First-principles data

compound  space group  case  method  remark  result  experiment
F6IrK2  P-3m1  -  r2SCAN+D3(BJ)-ATM  -  magnetic moment 0.11 Bohr magnetons per atom  -
ordered Ga0.75Al0.25N  P3m1  under uniaxial strain of -1% in the [0001] direction  PBEsol  -  atomic volume 11.5 Å³/atom  -
Ni7Ru  Fm-3m  -  PBEsol  -  spin polarization P close to the Fermi level -44.51 %; Hill-averaged shear modulus GH 107.7 GPa; isotropic Young's modulus in the Voigt–Reuss–Hill (VRH) scheme 280.5 GPa; second-order elastic constant C11 324.8 GPa; second-order elastic constant C12 192.3 GPa; second-order elastic constant C44 149.2 GPa  -
GeSn3S5Se3  Pm  -  PBE+D3(BJ)  -  directional harmonic mean hole mass ⟨1/mh*⟩⁻¹ 0.647 mₑ  -
GaIn6SeTe6  R3m  (0001) biaxial strain, ε = +1%  PBEsol  -  atomic volume 28.1 Å³/atom  -
N2W  P63/mmc  under uniaxial strain of -2.4% in the [0001] direction  PBE0@PBE  -  theoretical band-gap energy 2.53 eV  -
AlFe3  Fm-3m  -  WC  -  magnetic moment 1.43 Bohr magnetons per atom  saturation moment per atom 1.3 μB
NaLiTaNbO6  R3  -  RPBE  doubtful: it includes the strain energy of another functional's geometry  E_form -2.44 eV per atom  -
α-cristobalite GaO4P  -  -  PBEsol  -  directional harmonic mean hole mass ⟨1/mh*⟩⁻¹ 3.621 mₑ  -
HfTi3N4  P4/mmm  -  HSE06  -  theoretical band-gap energy 0.00 eV  -
Ag3LaMn2  P6/mmm  -  PBEsol  -  electronic DOS in a window of about ±0.2 eV centered on the Fermi energy 0.833 states/eV per atom; spin polarization P close to the Fermi level -42.85 %; maximum spin magnetic moment on a single atom 3.560 μB  -
IrNi2Cu2  R-3m  -  PBEsol  -  atomic volume 11.7 Å³/atom  -